We ran r²SCAN on hexagonal diamond Si (space group #194) and found that its elastic Debye temperature is 655.6 K. Experimentally, Si (diamond, Fd-3m) has a Debye temperature of 645 K (300 K).